the gas-phase dissociation TiCl2(NH2) → TiCl2 + NH2 by B2GP-PLYP-D3(BJ)//ωB97X-D3(BJ) (remark: not checked against measurements) => energy required to break the bond at T = 0 K 3.84 eV
gas-phase reaction MoEt6 → MoHEt5 + C2H4 by transition-state theory on ωB97M(2)//PBE0-D3(BJ) (remark: not checked against measurements) => log10 k∞ (s⁻¹) at 200 °C 3.7, log10 k∞ (s⁻¹) at 300 °C 5.5, log10 k∞ (s⁻¹) at 400 °C 6.8
bare amorphous HfO₂ surface, etch step CF4(g) → CF3 (on 1 O) + F (on 1 Hf) (CF4 breaking its C-F bond), lateral cell area of 1.19 nm² by r²SCAN+rVV10 (remark: one patch of a glass that a learned potential made) => q_TS(O) of the reacting atom (Bader) -1.29 e, q_TS(Hf) of the reacting atom (Bader) 2.74 e, q_TS(C) of the reacting atom (Bader) 2.55 e, q_TS(F) of the reacting atom (Bader) -0.67 e
initially clean Cu(111) after adsorption of 13.7 H atoms per nm², lateral cell area of 0.66 nm² by r²SCAN+rVV10 => number of broken back bonds per cell 0.0